First-principles data

| crystal | space group | functional | Fermi-level DOS including spin-orbit effects [per eV per atom] |
|---|---|---|---|
| In5Te | Cm | r²SCAN | 0.42 |